AgAlSe2 in P42/m, Si substituting for Al, 1 in 8 by DFT (LDA) (remark: doubtful: it includes the strain energy of another functional's geometry) -> substitution energy 2.53 eV
tetragonal TiHfN₂O in I4mm, gallium substitutional on titanium (GaTi), substitution level 1/5 by DFT (r2SCAN) -> substitution energy 5.57 eV
monoclinic Ga₇InP₂As₆ in Cm, antimony substitutional on arsenic (SbAs) (site 3 of 6), substitution level 1/12 by DFT-PBEsol -> substitution energy 0.54 eV
tetragonal Ti₆MoFe intermetallic in I4/mmm, niobium substitutional on molybdenum (NbMo), substitution level 1/4 by r²SCAN+SOC (remark: doubtful: it includes the strain energy of another functional's geometry) -> substitution energy 0.81 eV
cubic Ba₂RuInO₆ (barium ruthenium indium oxide) in Fm-3m, nitrogen substitutional on oxygen (NO), substitution level 1/18 by DFT-PBEsol (remark: not the ground state) -> substitution energy 3.53 eV
Li3RhH4 in Cmcm, Co substituting for Rh, 1 in 8 by r²SCAN+rVV10 -> substitution energy 1.40 eV
monoclinic Be₂Si₂P₃As in C2, tin substitutional on silicon (SnSi), substitution level 1/16 by PET-OMat-S (machine-learned potential) -> substitution energy 0.73 eV
A15 niobium-germanium, gold substitutional on germanium (AuGe), substitution level 1/8 by AM05 (remark: doubtful: it includes the strain energy of another functional's geometry) -> substitution energy 0.87 eV
rhombohedral IGZO (InGaZnO₄) in R3m, rhenium substitutional on gallium (ReGa), substitution level 1/4 by r²SCAN+D3(BJ)-ATM -> substitution energy 4.56 eV
TiO2(B) in C2/m, Zr substituting for Ti (6-fold site), 1 in 12 by MACE-MPA-0 (machine-learned potential) -> substitution energy -0.70 eV
tetragonal AgZn₂AlS₄ (silver zinc aluminum sulfide) in I-42m, gallium substitutional on zinc (GaZn), substitution level 1/8 by hybrid DFT (HSE06) (remark: doubtful: it includes the strain energy of another functional's geometry) -> substitution energy 1.85 eV
Cr23C6 in Fm-3m, Ga substituting for Cr (4-fold site), 1 in 23 by DFT (r2SCAN) -> substitution energy 0.25 eV
triclinic Cd₆S₅Se in P1, arsenic substitutional on sulfur (AsS) (site 2 of 3), substitution level 1/15 by DFT-PBEsol (remark: doubtful) -> substitution energy 2.34 eV
tetragonal aluminum monoxycarbide (Al₂CO) in I-42d, nitrogen substitutional on oxygen (NO), substitution level 1/8 by MS2 (remark: doubtful: it includes the strain energy of another functional's geometry) -> substitution energy 4.05 eV
rhombohedral Ca₃PtZn₈ intermetallic in R-3m, copper substitutional on zinc (CuZn) (6-fold site), substitution level 1/32 by hybrid DFT (HSE06) -> substitution energy 0.08 eV
orthorhombic Fe₆B₂Si in Immm, osmium substitutional on iron (OsFe) (10-fold site), substitution level 1/24 by DFT-PBEsol (remark: doubtful: the cells may be in different spin or electronic states, so their differences needn't come from the stated change) -> substitution energy 0.61 eV
orthorhombic Mg₁₀LaPd₂ intermetallic in Fmmm, barium substitutional on lanthanum (BaLa), substitution level 1/4 by BEEF-vdW (remark: doubtful: it includes the strain energy of another functional's geometry) -> substitution energy 0.38 eV
GdRu3B2 in P6/mmm, Al substituting for B, 1 in 12 by DFT-PBEsol -> substitution energy 1.24 eV
orthorhombic calcium fluoride (CaF₂) in Pnma, sodium substitutional on calcium (NaCa), substitution level 1/8 by PET-OMat-S (machine-learned potential) -> substitution energy 6.36 eV
tetragonal AgCu₄ intermetallic in I4/mmm, nickel substitutional on copper (NiCu) (next to 12 Cu), substitution level 1/20 by MACE-MPA-0 (machine-learned potential) -> substitution energy 0.05 eV
akimotoite (magnesium metasilicate), selenium substitutional on magnesium (SeMg), substitution level 1/14 by DFT-PBEsol -> substitution energy 8.22 eV
monoclinic RbAuZnS₂ (rubidium gold zinc sulfide) in C2/m, arsenic substitutional on sulfur (AsS), substitution level 1/12 by DFT-PBEsol -> substitution energy 2.05 eV
tetragonal Ru₂PtGa₄ intermetallic in I4/mmm, nickel substitutional on platinum (NiPt), substitution level 1/4 by MACE-MPA-0 (machine-learned potential) -> substitution energy 0.36 eV
trigonal TiMoTe₄ (titanium molybdenum telluride) in P-3m1, selenium substitutional on tellurium (SeTe) (site 1 of 4), substitution level 1/24 by vdW-DF2 (remark: doubtful: it includes the strain energy of another functional's geometry) -> substitution energy -0.83 eV